First-principles data

| formula | symmetry | method | B0 [GPa] |
|---|---|---|---|
| Mn2Co4AlGe | R-3m, #166 | DFT (PBEsol) | 221 |